Task: estimate the r²SCAN+rVV10 result for LaTe2O5Cl (Amm2).
Answer: ρ 5.37 g/cc, ΔE vs. competing phases 66 meV/atom and E_coh 4.66 eV atom⁻¹